Simulation summary

We ran r²SCAN+U on K$_3$Zn$_2$MnF$_9$ in P4/mmm, tetragonal and found that its electrons per atom (filled shells, F 2p) is 5.8 and its band centre from the valence band top (filled shells, F 2p) is -4.44 eV.
We ran DFT-r2SCAN on Nb4Ni2N in Fd-3m and found that its electrons per atom (filled shells, Nb 4d) is 4.1, its band centre from the Fermi level (filled shells, Nb 4d) is -2.38 eV, its electrons per atom (filled shells, Ni 3d) is 8.8, its band centre from the Fermi level (filled shells, Ni 3d) is -2.17 eV, its electrons per atom (filled shells, N 2p) is 4.0 and its band centre from the Fermi level (filled shells, N 2p) is -5.89 eV.
We ran DFT-r2SCAN on Y$_2$MgIn in P4/mmm, tetragonal and found that its electrons per atom (filled shells, Y 4d) is 2.3, its band centre from the Fermi level (filled shells, Y 4d) is -1.43 eV, its electrons per atom (filled shells, In 5s) is 1.2, its band centre from the Fermi level (filled shells, In 5s) is -5.76 eV, its electrons per atom (filled shells, In 5p) is 2.6 and its band centre from the Fermi level (filled shells, In 5p) is -1.91 eV.
We ran DFT-r2SCAN on MgNi$_6$Zn$_5$ in Immm, orthorhombic and found that its electrons per atom (filled shells, Ni 3d) is 9.1, its band centre from the Fermi level (filled shells, Ni 3d) is -1.75 eV, its electrons per atom (filled shells, Zn 3d) is 10 and its band centre from the Fermi level (filled shells, Zn 3d) is -7.39 eV.
We ran r²SCAN+rVV10 on C$_5$H$_{11}$O$_6$P in P$\bar{1}$, triclinic and found that its electrons per atom (filled shells, C 2p) is 2.7, its band centre from the valence band top (filled shells, C 2p) is -5.02 eV, its electrons per atom (filled shells, H 1s) is 0.7, its band centre from the valence band top (filled shells, H 1s) is -5.27 eV, its electrons per atom (filled shells, P 3p) is 1.1 and its band centre from the valence band top (filled shells, P 3p) is -6.23 eV.
We ran r²SCAN+rVV10 on BaAg2SbTe4 in I222 and found that its electrons per atom (filled shells, Sb 5p) is 2.8, its electrons per atom (filled shells, Te 5s) is 1.9, its band centre from the Fermi level (filled shells, Te 5s) is -11.24 eV, its electrons per atom (filled shells, Te 5p) is 4.7 and its band centre from the Fermi level (filled shells, Te 5p) is -2.70 eV.
We ran r²SCAN+U on RbBa2Cr2F11 in I4/mmm and found that its electrons per atom (filled shells, F 2p) is 5.7 and its band centre from the valence band top (filled shells, F 2p) is -3.45 eV.
When Sc3Pt2Zn3 in P-62m is calculated with DFT-r2SCAN, the electrons per atom (filled shells, Sc 3d) is 2.0, the band centre from the Fermi level (filled shells, Sc 3d) is -2.42 eV, the electrons per atom (filled shells, Pt 5d) is 9.1, the band centre from the Fermi level (filled shells, Pt 5d) is -3.93 eV, the electrons per atom (filled shells, Zn 3d) is 10 and the band centre from the Fermi level (filled shells, Zn 3d) is -7.34 eV.
When SrPd$_3$Si$_2$ in P6/mmm, hexagonal is calculated with DFT-r2SCAN, the electrons per atom (filled shells, Pd 4d) is 9.3, the band centre from the Fermi level (filled shells, Pd 4d) is -3.94 eV, the electrons per atom (filled shells, Si 3p) is 3.0 and the band centre from the Fermi level (filled shells, Si 3p) is -3.87 eV.
We ran r²SCAN+rVV10 on KAtCl$_4$ in I4/mcm, tetragonal and found that its electrons per atom (filled shells, K 3p) is 6.0, its band centre from the valence band top (filled shells, K 3p) is -11.64 eV, its electrons per atom (filled shells, At 6p) is 3.8, its electrons per atom (filled shells, Cl 3p) is 5.5 and its band centre from the valence band top (filled shells, Cl 3p) is -1.82 eV.
When Ti$_2$Mn$_4$Al$_3$C$_3$ in C2/c, monoclinic is calculated with DFT-r2SCAN, the electrons per atom (filled shells, C 2p) is 3.4 and the band centre from the Fermi level (filled shells, C 2p) is -4.54 eV.
When CrMnFe2N in P4/mmm is calculated with DFT-r2SCAN, the electrons per atom (filled shells, N 2p) is 4.3 and the band centre from the Fermi level (filled shells, N 2p) is -6.45 eV.
We ran DFT-r2SCAN on Ag3RhBr2F6 in C2/m and found that its electrons per atom (filled shells, Ag 4d) is 9.8, its band centre from the Fermi level (filled shells, Ag 4d) is -2.34 eV, its electrons per atom (filled shells, Rh 4d) is 6.7, its band centre from the Fermi level (filled shells, Rh 4d) is -3.24 eV, its electrons per atom (filled shells, Br 4p) is 5.3 and its band centre from the Fermi level (filled shells, Br 4p) is -2.55 eV.
We ran r²SCAN+U on NiSnF$_6$ in R$\bar{3}$, rhombohedral and found that its electrons per atom (filled shells, Ni 3d) is 8.1, its band centre from the valence band top (filled shells, Ni 3d) is -1.29 eV, its electrons per atom (filled shells, Sn 5s) is 0.5, its band centre from the valence band top (filled shells, Sn 5s) is -6.80 eV, its electrons per atom (filled shells, Sn 5p) is 0.6 and its band centre from the valence band top (filled shells, Sn 5p) is -4.25 eV.
We ran DFT-r2SCAN on MgPaUO$_6$ in P$\bar{3}$1c, trigonal and found that its electrons per atom (filled shells, Pa 6d) is 1.5, its band centre from the valence band top (filled shells, Pa 6d) is -4.72 eV, its electrons per atom (filled shells, Pa 5f) is 1.4, its band centre from the valence band top (filled shells, Pa 5f) is -3.48 eV, its electrons per atom (filled shells, U 6d) is 1.5 and its band centre from the valence band top (filled shells, U 6d) is -4.86 eV.
We ran DFT-r2SCAN on Y5Mg in Cm and found that its electrons per atom (filled shells, Y 4d) is 2.1 and its band centre from the Fermi level (filled shells, Y 4d) is -0.97 eV.
When Cs$_4$ZrO$_4$ in P2$_1$/c, monoclinic is calculated with r²SCAN+rVV10, the electrons per atom (filled shells, Cs 5p) is 5.9, the band centre from the valence band top (filled shells, Cs 5p) is -7.52 eV, the electrons per atom (filled shells, Zr 4d) is 2.1, the band centre from the valence band top (filled shells, Zr 4d) is -1.44 eV, the electrons per atom (filled shells, O 2p) is 5.1 and the band centre from the valence band top (filled shells, O 2p) is -0.81 eV.
We ran DFT-r2SCAN on Rb$_2$Na$_2$CeO$_4$ in C2/m, monoclinic and found that its electrons per atom (filled shells, Rb 4p) is 5.9, its band centre from the valence band top (filled shells, Rb 4p) is -10.10 eV, its electrons per atom (filled shells, Ce 5d) is 1.5, its band centre from the valence band top (filled shells, Ce 5d) is -1.61 eV, its electrons per atom (filled shells, Ce 4f) is 0.9 and its band centre from the valence band top (filled shells, Ce 4f) is -0.48 eV.
When Y$_5$GaSe$_4$ in I4/m, tetragonal is calculated with DFT-r2SCAN, the electrons per atom (filled shells, Y 4d) is 2.1, the electrons per atom (filled shells, Ga 4s) is 1.2, the band centre from the Fermi level (filled shells, Ga 4s) is -6.32 eV, the electrons per atom (filled shells, Ga 4p) is 2.6, the band centre from the Fermi level (filled shells, Ga 4p) is -1.41 eV and the electrons per atom (filled shells, Se 4p) is 4.6.
When C$_{16}$H$_{17}$N$_3$O$_4$ in P$\bar{1}$, triclinic is calculated with r²SCAN+rVV10, the electrons per atom (filled shells, N 2p) is 2.9 and the band centre from the valence band top (filled shells, N 2p) is -5.93 eV.
When In$_3$Sn$_4$Te$_8$ in C2/m, monoclinic is calculated with r²SCAN+rVV10, the electrons per atom (filled shells, In 5s) is 1.4, the band centre from the Fermi level (filled shells, In 5s) is -5.12 eV, the electrons per atom (filled shells, In 5p) is 1.6, the electrons per atom (filled shells, Sn 5s) is 1.8, the band centre from the Fermi level (filled shells, Sn 5s) is -6.30 eV and the electrons per atom (filled shells, Sn 5p) is 2.0.
We ran DFT-r2SCAN on Ca$_2$MgPt$_2$ in Immm, orthorhombic and found that its electrons per atom (filled shells, Pt 5d) is 9.4 and its band centre from the Fermi level (filled shells, Pt 5d) is -3.18 eV.
When MnB$_4$O$_7$ in Cmcm, orthorhombic is calculated with r²SCAN+U, the electrons per atom (filled shells, Mn 3d) is 5.2, the band centre from the valence band top (filled shells, Mn 3d) is -2.01 eV, the electrons per atom (filled shells, B 2p) is 1.1, the band centre from the valence band top (filled shells, B 2p) is -7.01 eV, the electrons per atom (filled shells, O 2p) is 4.9 and the band centre from the valence band top (filled shells, O 2p) is -4.76 eV.
When Nb$_3$Sb(PO$_4$)$_6$ in R3, rhombohedral is calculated with DFT-r2SCAN, the electrons per atom (filled shells, Nb 4d) is 2.5, the band centre from the valence band top (filled shells, Nb 4d) is -6.02 eV, the electrons per atom (filled shells, Sb 5s) is 1.8, the band centre from the valence band top (filled shells, Sb 5s) is -5.30 eV, the electrons per atom (filled shells, Sb 5p) is 1.2 and the band centre from the valence band top (filled shells, Sb 5p) is -6.07 eV.